Computed values

1. the gas-phase dissociative electron attachment e⁻ + Pt(OH)(Me-amd) → Pt(OH) + Me-amd⁻, Me-amd: N,N'-dimethylacetamidinato: r2SCAN-D4//ωB97X-D3(BJ) (remark: not checked against measurements) thermochemical threshold energy at 0 K 2.26 eV
2. α-cristobalite SiO2(101) with 4.9 single silanols per nm², band of the symmetric C-H stretch of CH3 bonded to C (2 modes per cell) at the reacting site after the step O-HfCl3* + iPrOH → O-HfCl2(OiPr)* + HCl (earlier: HfCl4 binds at O-H and loses Cl as HCl), 1.6 nm² cell: rev-vdW-DF2 (remark: not checked against measurements; the product may have lower forms) infrared intensity (per cell, field normal to the surface) 4.1 km/mol
3. bare Rh(111), band of the antisymmetric C-H stretch of CH3 bonded to two Rh (one mode per cell) at the reacting site before the step Me* + H* → CH4 (earlier: CH4 dissociates at a bond to H), 1.0 nm² cell: r2SCAN+rVV10 (remark: not checked against measurements) infrared intensity (per cell, field normal to the surface) 0.0 km/mol
4. C (space group Fd-3m), Si on C's site next to interstitial C, charge +1, spin 1/2, about Cs symmetry, nucleus: C with 3 C at 1.30 to 1.44 Å, part of the defect and with the most spin: PBEsol on HSE06 geometries isotropic ¹³C hyperfine coupling a 112 MHz, axial ¹³C hyperfine coupling b (A∥ = a + 2b) 60.7 MHz, net spin on the atom (in its Voronoi cell) 0.516 electrons
5. the reaction CH2CHCH* → CH2CCH* + H* on Al/Rh-terminated RhAl(110) precovered with 5.9 Al(CH3) per nm², 1.01 nm² cell: harmonic transition-state theory on rev-vdW-DF2 (remark: this method missed its lab check on clean surfaces' barriers; the layer rearranges into a higher form than its reference, and a lower one may exist; an adsorbed state may be short-lived; the barrier may be far too high, as the path may not begin at the reactant's lowest pose; only an estimate, as no saddle converged) log10 of the forward rate constant in s⁻¹ (200 °C) 2.4, log10 of the forward rate constant in s⁻¹ (300 °C) 4.3, log10 of the forward rate constant in s⁻¹ (400 °C) 5.6
6. ferroelectric orthorhombic hafnium dioxide, defect pair of scandium on the hafnium site and zirconium on the hafnium site, charge 0, spin 1/2, about C1 symmetry, nucleus: Hf with 7 O at 2.02 to 2.25 Å, 2.25 Å from the atom with the most spin: HSE06 hybrid DFT (remark: the electron may be partly the host's own; the isotropic part lacks core polarization) principal ¹⁷⁷Hf hyperfine value (smallest in size) -13.7 MHz, principal ¹⁷⁷Hf hyperfine value (middle in size) -14.8 MHz, principal ¹⁷⁷Hf hyperfine value (largest in size) -16.4 MHz
7. MgAl2O4 spinel (space group Fd-3m), P on O's site: r2SCAN with HSE06 band edges (remark: an unsure finite-size correction; the host's gap may be too narrow; this method missed its lab check) transition level above valence band (+3/+1) 2.60 eV, transition level below conduction band (+3/+1) 4.58 eV
8. polar orthorhombic Hf0.5Zr0.5O2 (space group 29) with cation-site Ca at 6.25% and compensating O vacancies on 3.12% of the O sublattice, film orientation (111), biaxial strain 0%, one Hf15Zr15Ca2O62 SQS, switching path: uniform, via Pbcm, oxygen through the cation planes: DFT-LDA (remark: not checked against measurements) switching barrier 145.5 meV per formula unit, energy of the reversed state relative to the start, with the dopants left in place 1.0 meV per formula unit, spontaneous polarization (half the charge switched along c) 64.3 μC/cm²